First-principles data

Formula, System, Functional, Remark, Result
intermediate in the aqueous cleavage of the Ge-Si bond of GeH(SiH3)2-SiH3 (a cluster model of SiGe) by HF with H3O⁺, "3 further explicit waters, etchant at 1 mol/L, its parts already together, dissociative path; at this point: with the bond broken and nothing in its place", ωB97M-V/SMD//B3LYP-D4, -, Wiberg bond order between the central Ge and the leaving Si 0.18; intrinsic atomic orbital (IAO) charge on the Ge center 0.30 e; leaving-silicon IAO charge 0.78 e
"BaTiO3 in the perovskite structure with 1 Nd and 1 Al substituting for Ba and Ti, respectively, per 8 f.u.", "R3m, one SQS, σij = 0", r²SCAN+rVV10, not checked against measurements, effective coordination number of Nd 10.3; maximum displacement d_max of Nd from its ideal site 0.29 Å; mean Ti–X distance (X = bonded atom) 1.963 Å; length of the shortest bond to any titanium atom 1.868 Å; effective coordination number of Ti 5.6; maximum displacement d_max of Ti from its ideal site 0.17 Å
amorphous In-Ga-Zn-O (In:Ga:Zn = 10:1:1), "O atom (neighbours In at 2.09 Å (which has 4 O), In at 2.11 Å (6 O), In at 2.14 Å (5 O); 2.74 Å from the defect) at interstitial H (charge -1; as H on metal; nearest metals In at 1.7 Å, In at 2.0 Å, In at 3.1 Å, In at 3.5 Å and Ga at 3.7 Å)", r2SCAN meta-GGA, such values missed their lab check; a learned potential made the glass; usually not the lowest form at this charge, oxygen-17 quadrupolar coupling C_Q 3.68 MHz; electric field gradient asymmetry parameter 0.49
amorphous Ga-Zn-O with Ga:Zn = 1:2, "O atom (bonded to 1 Ga and 2 Zn; 3.28 Å from the defect) at an O vacancy holding one H (charge -1; as H on metal; the missing O was bonded to 3 Ga; nearest metals Ga at 1.5 Å, Ga at 1.9 Å, Ga at 2.0 Å, Zn at 2.5 Å and Zn at 3.4 Å)", LAK on r²SCAN geometries, "such values missed their lab check; a learned potential made the glass; it may ionize in a larger cell; metals trap two of the electrons, and in HSE06 such forms are almost never as stable as charge +1", oxygen-17 quadrupolar coupling C_Q 5.20 MHz